DFT results

compound	system	theory	remark	result
Sb in place of one Ru atom 4.2 Å below the Ru(0001) surface	-	rev-vdW-DF2	this method missed its lab check on pure metals	substitution energy (Sb taken from gaseous SbH3 minus 3/2 H2, Ru returned to solid Ru) -0.44 eV
Si-terminated tetragonal MoSi2(112) surface with one Si atom at 2.5 Å depth replaced by B	-	BEEF-vdW on rescaled rev-vdW-DF2 geometries	the same calculation in rev-vdW-DF2 missed its lab check on pure metals	substitution energy (B taken from gaseous BH3 minus 3/2 H2, Si returned to solid Si) 0.22 eV; segregation energy (from the like site 4.4 Å deep, negative if this site is favored) -0.71 eV
substitutional B at a lattice site 0.7 Å below the stepped Ir(211) surface	B relaxes off the site	BEEF-vdW on rescaled rev-vdW-DF2 geometries	the same calculation in rev-vdW-DF2 missed its lab check on pure metals	substitution energy (B taken from gaseous BH3 minus 3/2 H2, Ir returned to solid Ir) -0.29 eV; segregation energy (from the like site 4.6 Å deep, negative if this site is favored) -1.01 eV
Ag_Si in NiSi(111) (Ni/Si-terminated, site depth 2.5 Å)	axes b < a < c	rev-vdW-DF2	this method missed its lab check on pure metals	substitution energy (Ag taken from solid Ag, Si returned to solid Si) 1.88 eV; segregation energy (from the like site 4.9 Å deep, negative if this site is favored) 0.01 eV
N-doped Mo(111) (one substitutional dopant, site 5.2 Å below the surface)	N relaxes off the site	RPBE on rescaled rev-vdW-DF2 geometries	the same calculation in rev-vdW-DF2 missed its lab check on pure metals	substitution energy (N taken from gaseous NH3 minus 3/2 H2, Mo returned to solid Mo) 2.84 eV
N_Ni in NiAl(110) (Al/Ni-terminated, site depth 0.2 Å)	N relaxes off the site	rev-vdW-DF2	this method missed its lab check on pure metals	substitution energy (N taken from gaseous NH3 minus 3/2 H2, Ni returned to ferromagnetic solid Ni) 1.29 eV; segregation energy (from the like site 4.2 Å deep, negative if this site is favored) -0.78 eV
Rh(211) (stepped surface) with Hf on one top-plane Rh site	-	RPBE on rescaled rev-vdW-DF2 geometries	the same calculation in rev-vdW-DF2 missed its lab check on pure metals	substitution energy (Hf taken from solid Hf, Rh returned to solid Rh) -2.30 eV; segregation energy (from the like site 4.5 Å deep, negative if this site is favored) -0.10 eV
Zn_Si in TiSi2(111) (C54 phase, Si termination, depth 4.4 Å)	axes a < b < c	RPBE on rescaled rev-vdW-DF2 geometries	the same calculation in rev-vdW-DF2 missed its lab check on pure metals; the clean surface is partly reconstructed	substitution energy (Zn taken from solid Zn, Si returned to solid Si) 0.88 eV